tetragonal tantalum monophosphide (TaP) (I41md, #109), free-standing 1.83 nm thick (100) film, 11-layer slab at 300 K, current in the [010] direction
functional: DFT (r2SCAN)
remark: not checked against measurements; magnetic here, unlike the bulk, perhaps spuriously; functionals differ widely on its moments; very sensitive to the Fermi level
ballistic-limit G/W: 3.92 G₀/nm
ballistic conductance normalised to cross-sectional area: 0.166 ×10¹⁵ S/m²
ballistic G/A as a fraction of the bulk value: 3.25
conductivity ratio σ/σ_bulk assuming equal, constant relaxation times: 2.03
G↑/(G↑ + G↓) in the ballistic limit (↑ = majority spin): 50 %

In interstitial near the amorphous Al2O3/amorphous InGa3Zn2O8 interface, 1.7 Å from interface 1 on the a-InGa3Zn2O8 side, q = +3: 5 O neighbours, q = +1: 3 O + 1 Zn neighbours
functional: TASK
remark: one site in one model; the glass itself may hold the carrier; includes a wider rearrangement of the stack; not converged with the cell's size; the same calculation in HSE06 missed its lab check
thermodynamic transition level ε(+3/+1) relative to the valence band maximum of amorphous InGa3Zn2O8: 2.35 eV

gaseous Zn(OH)(dmap), name: (1-dimethylamino-2-propoxo)(hydroxo)zinc
functional: binary-encounter-Bethe (BEB) theory on G0W0 levels//ωB97X-D3(BJ)
remark: not checked against measurements
kiz (Maxwellian, Te = 2 eV): 4.6e-16 m³/s
kiz (Maxwellian, Te = 3 eV): 3.8e-15 m³/s
kiz (Maxwellian, Te = 5 eV): 2.6e-14 m³/s
kiz (Maxwellian, Te = 10 eV): 1.4e-13 m³/s

amorphous In-Ga-Zn-O (In:Ga:Zn = 1:4:1), O atom (neighbours Ga at 1.84 Å (which has 4 O), Ga at 1.87 Å (4 O), Ga at 1.88 Å (4 O); 2.55 Å from the defect) at an O vacancy (charge 0; the missing O was bonded to 3 Ga; nearest metals Ga at 1.4 Å, Ga at 1.7 Å, Ga at 2.4 Å, Ga at 3.5 Å and In at 3.6 Å), 1 eV broadening, energies calibrated against the measured ZnO peak
functional: LAK with a full core hole on r2SCAN geometries
remark: not checked against measurements; a learned potential made the glass
absorption cross-section at the only O K-edge peak: 1.21 Mb

vitreous GeSe, one Ar atom
functional: rev-vdW-DF2 on r2SCAN+rVV10 geometries
remark: not checked against measurements; a learned potential made the glass
solution energy at the most stable site (relative to the free gas, negative if bound, median of 5 cells): 0.21 eV

wurtzite-type GaN with magnesium substituted on 8.33% and germanium on 8.33% of the cation sites, zero stress, single Ga40Mg4Ge4N48 SQS, homogeneous polarization switching via the nonpolar h-BN-like phase
functional: DFT (LDA)
remark: the same calculation in r2SCAN+rVV10 missed its lab check; real films switch at far lower fields
forward intrinsic coercive field (maximum-slope estimate from the switching path): 40.4 MV/cm
homogeneous-switching coercive field from the path's steepest slope, backward: 40.1 MV/cm

MFM capacitor at V = 0 (film: Pca21 Hf0.5Zr0.5O2 (001), both electrodes: W (110)), 8 cation planes thick, ordered alloy, bcc W strained to fit the film, single domain, polarization counted from cubic fluorite, with Ga in place of all the outermost cations and 1/2 O removed for each outermost cation at its top interface, at the bottom electrode
functional: LDA on r2SCAN+rVV10 geometries
remark: the same calculation in r2SCAN+rVV10 missed its lab check; an interface reacted; includes any change in the interface's bonding
change in electron Schottky barrier height on polarization reversal (P away from minus toward the electrode): -0.42 eV

ZnO (P63mc), wurtzite structure, under a constant hydrostatic pressure of 4 GPa
functional: DFT (r2SCAN)
a-axis length: 3.213 angstrom
c-axis length: 5.172 angstrom

α-cristobalite SiO2(101) slab with 4.9 single Si–OH groups per square nanometer of surface, reaction O-H* + SnMe(NMe2)3 → O-SnMe(NMe2)2* + HNMe2 (first ligand exchange), periodic cell with a 1.63 nm² cross section
functional: transition-state theory on HSE06-D3(BJ)//r2SCAN+rVV10 with a ωB97M-V cluster correction
remark: r2SCAN+rVV10 missed its lab check on barriers; a barrierless path may exist
base-10 log of the elementary-step rate constant, in s⁻¹, from the adsorbed initial state at 100 °C: 9.9
base-10 log of the elementary-step rate constant, in s⁻¹, from the adsorbed initial state at 200 °C: 10.3
base-10 log of the elementary-step rate constant, in s⁻¹, from the adsorbed initial state at 300 °C: 10.6
base-10 log of the elementary-step rate constant, in s⁻¹, from the adsorbed initial state at 400 °C: 10.8

ordered Hf0.5Zr0.5O2 (Pc, #7), Sc_Hf-Sr_Hf pair, ordered alloy, lowest-energy configuration for each charge state
functional: DD-r2SCAN
remark: not checked against measurements
algebraically smallest eigenvalue of Pij, the elastic dipole tensor, in the -1 charge state with EF at the valence-band edge (positive if the crystal expands): 13.7 eV
intermediate principal double-force moment of the defect (elastic dipole, positive = expansive), charge -1, Fermi level at the top of the valence band: 19.6 eV
largest principal value of the elastic dipole tensor in charge state -1 with the Fermi level at the VBM (positive for lattice expansion): 24.7 eV

a single Pd adatom on Mo(211)
functional: transition-state theory on PBEsol with r2SCAN+rVV10's prefactor
remark: the same calculation in r2SCAN+rVV10 missed its lab check on barriers
per-path rate constant for hopping in the direction with the second-lowest barrier at 25 °C: 6.4e-11 s⁻¹
per-path rate constant for hopping in the direction with the second-lowest barrier at 100 °C: 2e-06 s⁻¹
per-path rate constant for hopping in the direction with the second-lowest barrier at 250 °C: 0.27 s⁻¹
per-path rate constant for hopping in the direction with the second-lowest barrier at 400 °C: 190 s⁻¹

amorphous In-Ga-Zn-O (In:Ga:Zn = 2:1:1), O atom (neighbours In at 2.05 Å (which has 4 O), In at 2.07 Å (5 O), In at 2.12 Å (5 O); 2.22 Å from the defect) at an O vacancy (charge +2; the missing O was bonded to 2 In and 2 Ga; nearest metals In at 2.2 Å, In at 2.5 Å, Ga at 2.5 Å, Ga at 2.6 Å and In at 3.0 Å), 1 eV broadening, energies calibrated against the measured ZnO peak
functional: r2SCAN with half a core hole
remark: such values missed their lab check; a learned potential made the glass; includes a lasting rearrangement of the glass
photon energy at which the O K-edge absorption cross section first reaches 0.25 Mb: 531.34 eV
O K-edge absorption centroid position in the 528–548 eV window: 538.50 eV
X-ray absorption peak energy Ep (O K edge, 1st of 3 peaks): 533.0 eV
energy of the 2nd of 3 peaks in the O K-edge XANES: 538.4 eV
position of the 3rd of 3 oxygen K-edge X-ray absorption peaks: 546.1 eV

TiSi2 (Fddd), randomly placed Ga atoms on Si sites, 2.9 per 100 lattice sites, or 4% of the Si sites, atoms at rest, averaged over directions
functional: PBEsol + Kubo-Greenwood
remark: the extrapolation to zero broadening is over 20% unsure; may be somewhat high, as the method gives the perfect crystal a resistivity too
residual electrical resistivity: 8.0 micro-ohm cm
residual resistivity per unit defect concentration: 2.8 μΩ cm per % of sites

amorphous Si2N2O with 1.7 NH2, 3.4 OH and 3.4 NH per nm², band of the Si-N stretch of NH2 bonded to Si (2 modes per cell), 1.2 nm² cell
functional: r2SCAN+rVV10
remark: one small patch, and a learned potential made the glass
bond length averaged over the stretching bonds: 1.702 angstrom
axial component of the bond's Cartesian interatomic force constant: 23.8 eV/Å²
fraction of the band's vibrational character from the assigned motion: 40 %

reaction Si2H6* → 2 SiH3* on Ni/Si-terminated NiSi(111) precovered with 1.9 Me-amd per nm², 1.54 nm² cell, Me-amd: N,N'-dimethylacetamidinate
functional: harmonic transition-state theory on r2SCAN+rVV10//rev-vdW-DF2
remark: the same calculation in rev-vdW-DF2 missed its lab check on clean surfaces' barriers; the layer rearranges into a higher form than its reference, and a lower one may exist; the search may have missed a lower arrangement of the layer; the barrier may be far too high, as the top wasn't joined to the reactant; getting through the layer probably has a higher barrier; no saddle, as the path falls straight to the products
300 °C reverse rate constant per site at unit coverages, log10(k/s⁻¹): 1.3

Sb_1 on clean AlN(10-10)
functional: rev-vdW-DF2
remark: the same calculation in r2SCAN+rVV10 missed its lab check on barriers
minimum activation energy for surface diffusion by hopping: 0.585 eV

the aqueous cleavage of the Hf-O bond of Hf(OH)3-OHf(OH)3 (a cluster model of HfO2) by F⁻, 3 further explicit waters, etchant at 1 mol/L, a path on which the metal first binds the new group
functional: PBE0-D3(BJ)/SMD//B3LYP-D4
remark: this method missed its lab check; the change with temperature is unreliable; the metal has fewer neighbors than in many solids, so may react far more easily than its film; the metal may hold too few waters; ωB97M-V's barriers on metals are below measured ones; forms with a further bridge, which can be much lower, were left out
lg(k/s⁻¹) per bond from Eyring theory at 80 °C and c(etchant) = 1 mol/L: 4.9

wurtzite gallium mononitride, Sn_Ga-H_i pair, total spin moment of 1 μB in the +1 charge state and 0 μB in the 0 charge state, with a metastable structure in the 0 charge state
functional: hybrid DFT (HSE06)
remark: one charge is never the lowest (negative U); such barriers missed their lab check, and real ones can be far lower
classical electron-capture energy barrier from the crossing of the configuration-coordinate curves, initial charge +1: 0.03 eV
Marcus barrier for conduction-band electron capture by the +1 charge state: 0.03 eV
classical hole-capture energy barrier from the crossing of the configuration-coordinate curves, initial charge 0: 0.70 eV
Eb (Marcus), hole capture, q = 0: 0.51 eV

amorphous Ru54Al36O10, melt-quenched
functional: LDA on PBEsol geometries
remark: its elements have begun to separate, so it may depend on the cell's size; a learned potential made the glass
D(EF): 0.68 states/(eV atom)

ZnO, layered hexagonal, buckling suppressed by constraint, cation-site dopants Na (4.17%) and B (4.17%), fully relaxed, single Zn44Na2B2O48 SQS
functional: DFT (LDA)
remark: not checked against measurements
total energy difference with respect to the wurtzite phase: 143.2 meV per formula unit

reaction SiCl4* → SiCl3* + Cl* on Si-terminated PtSi(011) (axes b < a < c) precovered with 5.1 Cl per nm², simulation cell of 1.58 nm² in the surface plane
functional: RPBE//rev-vdW-DF2
remark: the barrier may be too high, as the path starts above the reactants' lowest state; the layer rearranges into a higher form than its reference, and a lower one may exist; the reactant is unbound in this method, so this means little
forward barrier Ea,fwd, referenced to the adsorbed reactant: 3.13 eV

Si–Si bond cleavage in the SiGe cluster model Si(OH)3-Si(SiH3)2GeH3 by HF2⁻ in aqueous solution, extra explicit waters: 3, etchant: 1 M, mechanism: associative
functional: ωB97M-V/SMD//B3LYP-D4
remark: this method missed its lab check
electronic energy of the pre-reaction complex with respect to the separated reactants: -59.3 kJ mol⁻¹
electronic energy change from the isolated reactants to the first TS (silicon–fluorine bond formation and hydrogen transfer): -32.2 kJ mol⁻¹
electronic energy of INT1 (adduct) relative to the isolated reactants: -47.7 kJ mol⁻¹
ΔEel(TS2, Si–Si cleavage) vs. separated reactants: -39.3 kJ mol⁻¹
electronic energy ΔE of intermediate 2 (after bond scission, with a new group bound to the centre) referenced to the free reactants: -65.1 kJ mol⁻¹
ΔEel of the H-transfer transition state TS3 vs. separated reactants: -49.2 kJ mol⁻¹

monoclinic indium gallium zinc oxide (InGaZnO4) (P2/m, #10), Mg_Zn-Vac_In pair, ordered cation arrangement, at the In site with 6 O nearest neighbours, mean distance 2.19 Å, net magnetization 2 μB in charge state -1 and 1 μB in charge state -2
functional: DFT (r2SCAN)
remark: the same atoms are lower as another defect; this method missed its lab check
(1-/2-) thermodynamic transition level above the valence band edge: 0.43 eV
(1-/2-) thermodynamic transition level below the conduction band edge: 1.36 eV

HF-dosed clean amorphous HfO2, 2.5 HF/nm², recoil ejection of OH from the surface, OH launched as a whole with 8.592 eV along the outward normal, its O having 3 bonds to surface Hf and lying 1.76 Å below the outermost atom, 1.19 nm² surface cell, T = 0 K, single trajectory
functional: r2SCAN molecular dynamics
remark: a learned potential made the glass
peak restoring force on the OH group: 4.12 eV/Å
upward displacement of the OH at maximum restoring force: 0.97 angstrom
OH desorption angle, measured from the normal as it comes clear: 25 degrees
translational kinetic energy of OH parallel to the surface at the moment of escape: 0.22 eV
rovibrational kinetic energy of OH as it clears the surface: 0.22 eV
kinetic energy Ek of the slab as the OH comes free of the surface: 0.79 eV

bare Re(0001), ordered monolayer of the phosphonic acid C12H27O3P (R-PO(OH)2 → RPO3H* + ½ H2, R = dodecyl), 4.36 molecules per nm², 2 per cell
functional: r2SCAN+rVV10 on rev-vdW-DF2 geometries
remark: not checked against measurements
energy change per molecule on reaction of the gas with the uncoated surface (negative if energy is released): -3.52 eV
work function Φ of the uncoated substrate: 5.17 eV

Si grain-boundary diffusion in bcc W, Σ9 (114)/[1-10] symmetric tilt boundary
functional: DFT (r2SCAN)
remark: this method missed its lab check
Ea along [1-10], with any defect formation energy included: 2.11 eV

the reaction Si3H8* → SiH3SiH2SiH2* + H* on Co/Si-terminated CoSi(100) precovered with 4.3 PF3 per nm², 1.17 nm² cell
functional: RPBE//rev-vdW-DF2
forward barrier Ea,fwd, referenced to the adsorbed reactant: 0.23 eV
transition-state energy referenced to the vapour-phase reactant: 0.30 eV

O interstitial near the interface between Al2O3 and Ga-terminated GaAs(001), 0.5 Å into the GaAs from interface 2, the lower cation-terminated (001) face of GaAs against Al2O3, bonded to 1 As + 1 Ga at charge 0, bonded to 1 Al + 2 Ga at charge -2
functional: TASK
remark: one site in one model; shallow levels aren't counted; its depth differs with its charge
lowest-energy charge state with the Fermi level at the GaAs valence band edge: 0.00 e
stable charge q at the GaAs conduction-band edge Fermi level position: -2 e

CH3CH2OH adsorbed on Ru(0001) precovered with 9.8 O per nm², 1.02 nm² cell
functional: r2SCAN+rVV10//rev-vdW-DF2
remark: the same calculation in rev-vdW-DF2 missed its lab check on clean surfaces
chemisorption or physisorption energy (negative if bound): -1.43 eV
ΔE_ads relative to the clean surface (positive = weaker adsorption): -0.41 eV

the gas-phase dissociative ionization e⁻ + Cr(CO)4(CNMe) → Cr(CO)3(CNMe)⁺ + CO + 2 e⁻, CNMe: methyl isocyanide
functional: B2GP-PLYP-D3(BJ)//ωB97X-D3(BJ)
remark: this method's mean absolute error is over its lab check's limit; a ground state's spin is unsure
minimum energy thermochemically required for the reaction at 0 K: 8.99 eV

amorphous In-Zn-O (In:Zn = 1:2) containing one interstitial N2 molecule, averaged over void-adjacent sites
functional: HISS
remark: a learned potential made the glass; not checked against measurements; a lower hop is often missed; one hop doesn't show how mobile it is
barrier height of the easiest single hop of N2 to a new site, charge state 0: 1.77 eV

W(001)/Hf0.5Zr0.5O2 (orthorhombic)/W(001) + 6.0 O/nm², W atom (bonded to 1 N at 1.93 Å, 1 O at 2.03 Å and 6 W at 2.57 to 3.47 Å; bonded to the added N; in the electrode's outer plane that the polarization points towards) at N on O's site (in the electrode's outer plane that the polarization points towards) in a stack
functional: PBEsol ΔSCF on r2SCAN geometries
remark: atoms' shifts narrowly missed their lab check; one small model of the interface; the stack has a lower, rebuilt form; includes a wider rearrangement of the stack; atoms move off their sites
change in the same atom's W 4f binding energy on introducing the defect: -0.25 eV
initial-state contribution to the W 4f core-level shift relative to the same atom without the defect: -0.36 eV
final-state relaxation contribution to the W 4f BE shift vs. the same atom with no defect: 0.11 eV